First-principles data

| Crystal | Space group | Theory | Volume [A^3/atom] |
|---|---|---|---|
| scandium gallium oxide (Sc3Ga5O12) | Ia-3d | r2SCANh | 10.6 |